Q: What does LDA give for ordered Zr₀.₅Ti₀.₅TaIr₂Si₂ (space group Pm) ((001)-plane biaxial strain: -3%)?
A: The calculated energy gap is 0.00 eV.